tetragonal germanium telluride (GeTe) (P4/m, tetragonal), point defect Pb_{Ge} (5-fold site), 1 in 16 by PBEsol → theoretical occupied-unoccupied gap 0.000 eV
Ga7P3AsSb3 (Cm), neutral Ga vacancy (site 1 of 7), 42-atom cell by r²SCAN+D3(BJ) → theoretical occupied-unoccupied gap 0.000 eV
trigonal Pb4SeSn2Te5 (P3m1, trigonal), point defect In_{Sn} (next to 3 Se and 3 Te), 1 in 6 by LDA (remark: doubtful: the moment doesn't fit the electron count, so bands are partly filled on this k-mesh) → theoretical occupied-unoccupied gap 0.000 eV
Ca7CuPt2O12 (C2), H substituting for O (site 3 of 6), 1 in 24 by DSH → theoretical occupied-unoccupied gap 4.051 eV, net μ_spin per cell 1 μ_B, highest spin magnetic moment among all atomic sites 0.856 μ_B
B1 lead selenide by PBEsol → theoretical occupied-unoccupied gap 0.169 eV
orthorhombic InPd2SbTi2 (Fdd2, orthorhombic), point defect Pd_{In}^{0}, 24-atom cell by HSE06 (remark: doubtful: the moment doesn't fit the electron count, so bands are partly filled on this k-mesh) → theoretical occupied-unoccupied gap 0.000 eV, net μ_spin per cell 1.5 μ_B, highest spin magnetic moment among all atomic sites 0.556 μ_B
CuI2O6 (P21) by HISS → theoretical occupied-unoccupied gap 4.512 eV, highest spin magnetic moment among all atomic sites 0.816 μ_B
monoclinic HfS8Sn2Zr (P2/m, monoclinic), point defect Cu_{i}^{0}, 24-atom cell by r²SCAN0 → theoretical occupied-unoccupied gap 0.000 eV
tetragonal N8Sc7Y (P4/mmm, tetragonal), point defect O_{N} (site 2 of 5), 6.25% O by PBEsol → theoretical occupied-unoccupied gap 0.000 eV
zinc-blende InAs (F-43m), Hg substituting for In, 1 in 16 by LDA → theoretical occupied-unoccupied gap 0.000 eV
diamond cubic silicon (Fd-3m, cubic), point defect Br_{Si}, 1 in 54 by r²SCAN+rVV10 → theoretical occupied-unoccupied gap 0.000 eV
monoclinic HgISbTe (Cm, monoclinic), point defect Al_{Hg}, 1 in 6 by PBEsol (remark: doubtful: it relaxed to a cell whose proportions differ from the given one's by over 8%) → theoretical occupied-unoccupied gap 0.000 eV
TaP (I41md), Nb substituting for Ta, 25% Nb by WC → theoretical occupied-unoccupied gap 0.000 eV
BaCaAg2As2 (P-3m1), Zn substituting for Ag, 12.5% Zn by HSE06 → theoretical occupied-unoccupied gap 0.000 eV, theoretical width of the largest electronic gap close to EF 0.219 eV
TiSnPt2S8 (P3m1), neutral Sn interstitial, 36-atom cell by HSE06 → theoretical occupied-unoccupied gap 0.000 eV
Th3P4-type zirconium(IV) nitride, point defect Li_{Zr}, 1 in 12 by HSE06 → theoretical occupied-unoccupied gap 0.000 eV